Calculated properties

[DFT-r2SCAN] one extra Mg atom in porous carbon-doped silicon oxide (SiCOH) with two methyl groups for each three Si, Fermi level in the centre of the gap (remark: not checked against measurements; the glass is a bond-switching model): equilibrium charge state = 2 e
[HSE06 on r²SCAN geometries] excess Y atom in non-crystalline Si4O5N2, Fermi level in the centre of the gap (remark: not checked against measurements; a learned potential made the glass): equilibrium charge state = 1 e